{"compound": "one Ar atom on free-standing monolayer 1H-MoS2 with two S vacancies, one in each face and as close as they can be", "method": "HSE06-D3(BJ) on r2SCAN+rVV10 geometries", "remark": "r2SCAN+rVV10 missed its lab check on the few such cases measured; bonds of the sheet break open; new bonds form within the sheet; partly strain, at r2SCAN+rVV10's lattice constant", "energy at the translocation transition state relative to the isolated gas species and membrane [eV]": 5.49, "translocation barrier measured from the physisorption minimum [eV]": 5.68}